First-principles data

[HSE06 hybrid DFT] alpha-Al2O3 [R-3c], Hf on Al's site next to N on O's site, charge -1, spin 1/2, about C1 symmetry, nucleus: Al with 6 O at 1.81 to 1.99 Å, 3.58 Å from the atom with the most spin (remark: the isotropic part lacks core polarization): ²⁷Al isotropic hyperfine coupling constant = 18.8 MHz, b(²⁷Al) = (A_∥ − A_iso)/2 = 0.79 MHz
[HSE06 hybrid DFT] 2H-aluminum nitride, germanium–sulfur defect pair (Ge_Al–S_N), charge +1, spin 1/2, about Cs symmetry, nucleus: Al with 4 N at 1.87 to 1.90 Å, 3.21 Å from the atom with the most spin, mean of 2 alike (remark: this charge is never the stable one; the isotropic part lacks core polarization): ²⁷Al isotropic hyperfine coupling constant = 12.9 MHz, b(²⁷Al) = (A_∥ − A_iso)/2 = 1.37 MHz